{"compound": "lithium at the Σ5 (210)[001] symmetric tilt grain boundary in bcc molybdenum", "system": "substituting for Mo 2.4 Å from the boundary plane, one solute atom per 0.89 nm²", "method": "r2SCAN", "remark": "this method missed its lab check", "segregation energy from a substitutional site in bulk Mo (negative if bound) [eV]": -0.36}